{"compound": "amorphous In-Ga-Zn oxide (In:Ga:Zn = 2:3:1)", "system": "O atom (bonded to 2 In and 2 Ga at 1.89 to 2.42 Å), defect-free, quenched sample 3", "method": "r2SCAN with semicore states", "remark": "such values missed their lab check; a learned potential made the glass", "¹⁷O quadrupolar coupling constant C_Q [MHz]": 2.06}
{"compound": "baddeleyite (ZrO2)", "system": "gold substitutional on zirconium, total magnetic moment 1 μB for q = 0 and 0 μB for q = -1", "method": "DD-r2SCAN", "remark": "one charge is never the lowest (negative U); the host also self-traps holes; such barriers missed their lab check, and real ones can be far lower", "Marcus barrier for hole capture in charge state -1 [eV]": 0.00}
{"compound": "the reaction SiHI2* → SiHI* + I* on Ru/Si-terminated CsCl-type RuSi(110) precovered with 14.4 Si per nm²", "system": "0.97 nm² cell", "method": "harmonic transition-state theory on r2SCAN+rVV10//rev-vdW-DF2", "remark": "the same calculation in rev-vdW-DF2 missed its lab check on clean surfaces' barriers; the surface itself rearranges", "common logarithm of the rate constant of the back reaction in s⁻¹ per site, at 300 °C and unit coverages": 7.8}
{"compound": "N on O's site with added H near the interface of amorphous SiO2 on amorphous InGaZnO4 (model 2)", "system": "6.4 Å into the amorphous InGaZnO4 from interface 1", "method": "hybrid DFT (HSE06)", "remark": "one site in one model; a nearby site is lower; a lower state of another sort isn't counted; includes a wider rearrangement of the stack; not checked against measurements", "binding energy with respect to atomic H (positive = exothermic binding), q = +1 → +1 [eV]": 3.41}
{"compound": "solid La(C2H12B2N)3(thf) (C2H12B2N has SMILES [BH3-][N+]([BH3-])(C)C)", "system": "molecular crystal, space group Pca21, 8 formula units per primitive cell, hypothetical packing copied from the Nd analogue, an ordered model of a disordered crystal", "method": "r2SCAN+rVV10//rev-vdW-DF2", "remark": "the same calculation in rev-vdW-DF2 missed its lab check on differences between like compounds", "static energy of sublimation ΔE_sub, phonons and molecular vibrations excluded [kJ/mol]": 135.5, "ΔH_subl at 298 K (est., static energy less 2RT) [kJ/mol]": 130.5}
{"compound": "Ru", "space_group": "P63/mmc", "system": "ordered alloy with Ge on 1 of 16 Ru sites, neutral Ru15Ge cell of symmetry P-6m2, in tension along [0001], other stresses relaxed", "method": "DFT (r2SCAN)", "remark": "run without spin, though a magnetic state lies lower at the highest stress", "bond distance r_Ru–Ge (bond with the largest elongation, ε_tensile = 0%) [Å]": 2.662, "bond distance r_Ru–Ge (bond with the largest elongation, ε_tensile = 1%) [Å]": 2.682, "bond distance r_Ru–Ge (bond with the largest elongation, ε_tensile = 2.5%) [Å]": 2.715, "bond distance r_Ru–Ge (bond with the largest elongation, ε_tensile = 5%) [Å]": 2.775, "bond distance r_Ru–Ge (bond with the largest elongation, ε_tensile = 7.5%) [Å]": 2.842, "bond distance r_Ru–Ge (bond with the largest elongation, ε_tensile = 8.8%) [Å]": 2.882}
{"compound": "amorphous In-Ga-Zn oxide (In:Ga:Zn = 2:1:1)", "system": "O atom (bonded to 3 Ga; 3.37 Å from the defect) at an O vacancy with one H 2.9 Å away (charge -1; as H on metal; the missing O was bonded to 2 In, 1 Ga and 1 Zn; the metals nearest to the vacant site are Ga at 1.6 Å, In at 1.9 Å, Zn at 2.3 Å, In at 2.3 Å and Zn at 3.0 Å)", "method": "HSE06 on r2SCAN geometries", "remark": "such values missed their lab check; a learned potential made the glass; it may ionize in a larger cell; metals trap two of the electrons, and in HSE06 such forms are almost never as stable as charge +1", "¹⁷O quadrupolar coupling constant C_Q [MHz]": 4.45}
{"compound": "Al(MeCp) adsorbed on Al-terminated D023-ZrAl3(110)", "method": "detailed balance with unit sticking on RPBE//rev-vdW-DF2", "remark": "the same calculation in rev-vdW-DF2 missed its lab check on binding energies", "log10(k_d/s⁻¹) for desorption at 200 °C": 5.5, "log10(k_d/s⁻¹) for desorption at 300 °C": 7.5, "log10(k_d/s⁻¹) for desorption at 400 °C": 8.9}
{"compound": "lone C ad-atom directly on RuAl(110), with no layer in between", "method": "transition-state theory on RPBE with rev-vdW-DF2's prefactor", "remark": "the same calculation in r2SCAN+rVV10 missed its lab check on barriers", "hop frequency per pathway in the easiest direction at 25 °C [s⁻¹]": 2.3e-15, "hop frequency per pathway in the easiest direction at 100 °C [s⁻¹]": 6.9e-10, "hop frequency per pathway in the easiest direction at 250 °C [s⁻¹]": 0.0012, "hop frequency per pathway in the easiest direction at 400 °C [s⁻¹]": 3.6}
{"compound": "wurtzite ZnO", "system": "fluorine substitutional on oxygen adjacent to a silver substitutional on zinc, charge +1, spin 1/2, about Cs symmetry, nucleus: F with 3 Zn at 2.08 to 2.11 Å, part of the defect, 2.58 Å from the atom with the most spin", "method": "r2SCAN on HSE06 geometries", "remark": "in a test radical the isotropic part was over 25% off the all-electron value", "¹⁹F isotropic hyperfine interaction A_iso [MHz]": -12.6, "¹⁹F axial hyperfine parameter (A∥ − a_iso)/2 [MHz]": 2.77}
{"compound": "Ge(001)-2×1 with adsorbed Cl on all spectator sites", "system": "band of the bend of GeH bonded to three Ge (2 modes per cell) at the reacting site after the step SiH4(g) → SiH3* + H* (at the two atoms of one dimer (bare Ge and bare Ge)), cell area 2.6 nm²", "method": "DFT (PBEsol)", "remark": "not checked against measurements; the product may have lower forms", "I_IR per cell (E ⊥ surface) [km/mol]": 0.3}
{"compound": "the reaction N2O* → N2* + O* on Ir(111) precovered with 1.9 (MeCp) per nm²", "system": "1.61 nm² cell", "method": "optB88-vdW//rev-vdW-DF2", "remark": "the same calculation in rev-vdW-DF2 missed its lab check on clean surfaces' barriers", "activation energy from the adsorbed reactant [eV]": 0.00, "reverse barrier height, E_b,rev, from products at infinite separation on the surface [eV]": 2.05, "energy of the activated complex relative to the reactant in the gas phase [eV]": -0.91}